Compound; Space group; Method; Bulk modulus K [GPa]
Al1 Co2 Fe2; I4/mmm, No. 139; r²SCAN; 184
Pd7 Sb2 Sn1; I4/mmm, No. 139; r²SCAN; 144
LiSi2N3; Cmc21; r²SCAN+rVV10; 171
Al1 As1 Ga2 Se3; Cm, No. 8; r²SCAN+rVV10; 50
SrSn3; R-3m; r²SCAN; 29
CsNa3Li12Si4O16; I4/m; r²SCAN; 77
Au1 F48 In8 Sc7; R3̄, No. 148; r²SCAN; 15
B2 Ni2 Zr1; I4/mmm, No. 139; r²SCAN; 245
C1 Sc2; P3̄m1, No. 164; r²SCAN+rVV10; 84
Ta1 W1; Cmmm, No. 65; r²SCAN; 256
Nd1 Rb1 Se2; R3̄m, No. 166; r²SCAN+rVV10; 39
L21 ScNi₂Ga; -; r²SCAN+rVV10; 151